Calculations on the reaction [C8H17O3P]H* + HfCp(NMe2)3 → [C8H17O3P]Hf(C5H5)(NMe2)2* + HNMe2 (HfCp(NMe2)3 = (cyclopentadienyl)tris(dimethylamido)hafnium) at a full inhibitor layer of octylphosphonic acid (bound by OctPO3H2 + OH* → PC8H17O3* + H* + H2O; 5.0 per nm²), less one molecule per cell, on amorphous HfO2 with 6.7 OH per nm² (1.19 nm² cell, gas at 10 Pa) with transition-state theory on optB88-vdW//r²SCAN+rVV10 (remark: not checked against measurements; from a constrained structure, not a true saddle; one patch of a glass that a learned potential made; the final products' energy is unknown; the reference layer relaxed to a lower form; with estimated vibrations) yield a base-10 logarithm of the per-site net rate in s⁻¹ at 150 °C, assuming no competing reactions of -56.2, a base-10 logarithm of the per-site net rate in s⁻¹ at 250 °C, assuming no competing reactions of -46.8 and a base-10 logarithm of the per-site net rate in s⁻¹ at 350 °C, assuming no competing reactions of -40.4.